[transition-state theory on optB88-vdW//r2SCAN+rVV10 (no better than guessing on published processes)] bare Mo(110) as against amorphous SiO2 with 4.1 × 10¹⁴ OH/cm², initial uptake of MoCl5 after the inhibitor pyrrole (100 Pa; a full layer wherever it stays), under 10 Pa of precursor (remark: r2SCAN+rVV10 missed its lab check on sticking probabilities; first steps on ideal surfaces, not a film's selectivity; one patch of a glass that a learned potential made; the slab has a lower form; this approach missed its lab check on selectivity; uptake on Mo(110) is rough; uptake on SiO2 is rough): log10[uptake rate on Mo(110) / uptake rate on SiO2] at 250 °C = 0.0